Simulation summary

We ran r2SCAN on CrNb2CN2 (Immm, orthorhombic) ((010) biaxial strain, ε = +1.5%) (remark: doubtful) and found that its E_strained − E_unstrained is 7.964 meV per atom.
We ran PBEsol on Al2GaSbAs2 (P1, triclinic) and found that its effective mass of electrons is 0.08 m0.
When GaBrI2 (Cm, monoclinic) (at the lattice parameters of AlBrI2) is calculated with HSE06+D3, the theoretical lowest direct band-gap energy E_dir is 2.815 eV.
We ran PBEsol on the V-Ir-Co compound VIrCo (P63/mmc, hexagonal) and found that its K_0 is 305 GPa.
When Li2PbGeS3Se (Cm) (+1% biaxial strain in the (010) plane) is calculated with PET-MAD-S 1.6 (machine-learned potential), the E_strained − E_unstrained is 0.835 meV per atom and the mean in-plane normal stress in the tension-positive convention is 0.619 GPa.
We ran HSE06 on Sn2Hg3Se2Te3 (R3m, rhombohedral) and found that its theoretical E_g is 0.00 eV.
When the V-Ru-Mg compound VRu2Mg (Fm-3m, cubic) (at p = 10 GPa) is calculated with HISS+SOC, the theoretical E_g is 0.00 eV.
When AgInTe2O8 (C2/m, monoclinic) (at the lattice parameters of AgInSe2O8) is calculated with HSE06, the average nearest-neighbor distance ⟨d_NN⟩ is 1.864 Å and the average of the 4 shortest interatomic distances from the Te site is 1.804 Å.